Simulation summary

When a (01-18) slab of rhombohedral Hf4C3N in R-3m is calculated with the study of adsorption in HSE06+D4 (starting from r2SCAN's structures), the E_ads(H) from HSE06+D4 is -0.42 eV.

We ran r2SCAN+U+rVV10 on a (10-1) slab of orthorhombic K3Ni2O4 in Cmcm and found that its surface energy per unit area is 0.46 J/m².

When tetragonal MnFe2Co3 in P4/mmm is calculated with r2SCAN meta-GGA, the minimum anti-site pair energy is -0.03 eV.

We ran r2SCAN+rVV10 on a (010) slab of monoclinic Li2NbOF5 in Cm (atoms: as cut, against: InP) and found that its ionization potential (semilocal DFT) is 7.62 eV and its E_vac − E_CBM (semilocal DFT) is 2.85 eV.

We ran a hydrogen-like model (on r2SCAN's band mass) on interstitial N in Ag3AsS4 in Pmn21 (remark: a hydrogen-like estimate) and found that its DD-RSH-CAM acceptor transition level of the defect relative to the valence band maximum is 0.12 eV.

We ran r2SCAN+rVV10 on Mn7ZnN2 in P4/mmm and found that its maximum local magnetic moment is 3.86 Bohr magnetons, its magnetization is 1.12 T and its magnitude of the spin polarization at the Fermi level is 39 %.

We ran DFT (PBEsol) on monoclinic Nb15IrC8 in Cm and found that its net magnetic moment μ is 0.00 Bohr magnetons per atom.

When orthorhombic LaTiBi3 in Pbcm is calculated with r2SCAN+rVV10, the bulk elastic modulus is 62 GPa.

When rhombohedral dialuminum tritelluride (Al2Te3) in R-3c (wavelength: 1000) is calculated with HSE06 with independent particles, at long wavelengths, the static refractive index (HSE06, independent-particle approximation) is 3.43 and the long-wavelength birefringence in the independent-particle approximation with HSE06 bands is 0.061.

We ran r2SCAN meta-GGA on Cu2ZnSiTe3S in Cm and found that its calculated lowest direct bandgap is 0.71 eV.

We ran HSE06 hybrid DFT on InO in I4/mmm and found that its net magnetic moment μ is 0.00 Bohr magnetons per atom.

When Cr2AlB2 MAB phase is calculated with r2SCAN meta-GGA, the V/N is 9.4 Å³/atom.

When tetragonal MgCdSi2P4 in I-4 is calculated with HSE06 hybrid DFT, the calculated band gap is 2.12 eV.

We ran r2SCAN+rVV10 on triclinic OsZn16Sn15Sb16P16 in P1 and found that its rigidity modulus is 34 GPa and its Young's modulus of elasticity is 86 GPa.

When wurtsalt ZnZrN2 in P3m1 (carriers: electrons) is calculated with HSE06 hybrid DFT, the minimum direct CB1–CB2 splitting near the CBM (HSE06, up to 5 eV) is 1.63 eV.

We ran r2SCAN+rVV10 on orthorhombic Li3Mg in Pmm2 and found that its net magnetic moment μ is 0.00 Bohr magnetons per atom.